Computed values

Q: What does rev-vdW-DF2 give for pseudomorphic Rh on Ir(110) (remark: the same calculation in r2SCAN+rVV10 missed its lab check on wetting)?
A: The wetting energy per atom for monolayer 1 (relative to unstrained bulk metal, negative if wetting is favorable) is -0.33 eV, the formation energy per atom of monolayer 2 relative to the unstrained bulk metal is -0.01 eV, the formation energy per atom of monolayer 3 relative to the unstrained bulk metal is -0.01 eV, the energy per unit area to cover the bare substrate with one monolayer taken from the bulk metal is -0.50 J m⁻², the cohesive energy per atom of the first monolayer on the substrate, including film–substrate bonding, vs. free atoms (positive = bound) is 6.44 eV and the overlayer-to-subsurface energy difference per atom, E_sub − E_surf, for the first ML capped by one substrate layer is 0.36 eV.